We ran r2SCAN+rVV10 on the reaction Hf-N + H2 → Hf-H + H-N of one molecule with one Hf-N bond in amorphous Hf2Si2O5N2 (at one 2.05 Å bond picked for a low transition state, with the attacked Hf bonded to 4 O and 1 N, and the leaving N to 1 Si and 2 Hf at angles of 99° and 122° to the bond, in the product) (remark: a learned potential made the glass; other bonds change too; the attacked bond doesn't fully break) and found that its q_Bader(attacked Hf) is 2.56 e, its leaving N Bader charge is -1.81 e, its Bader charge on the attacking H atom of the molecule is -0.53 e and its Bader charge of the transferred hydrogen is 0.41 e.